First-principles data

Within r2SCAN, InGaPSb in P3m1 (+6.75% shear strain between [0001] and [1-100]) is found to have an E_strain of 10.01 meV per atom and a shear stress of 1.728 GPa.

Hf2SnGeO8 in Cmm2 was studied in PET-OMat-S (machine-learned potential), where its lowest optical phonon frequency at Γ (imaginary shown as negative) equals 88.37 cm-1, its Tr(κL)/3 at 300 K equals 10.49 W/mK and its average κL at 300 K (isotopically pure) equals 10.59 W/mK.